rhombohedral yttrium indium aluminum nitride (Y<sub>3</sub>InAlN<sub>5</sub>) (space group R3m) by DFT (LDA) -> mean electron mass 0.38 m_e
orthorhombic C<sub>6</sub>H<sub>2</sub>F<sub>2</sub>N<sub>2</sub>O (space group P2<sub>1</sub>2<sub>1</sub>2<sub>1</sub>) by rVV10 -> shear modulus (Hill average) 4.34 GPa, Young's modulus (Hill average) 11.67 GPa, Poisson's ratio (Hill average) 0.345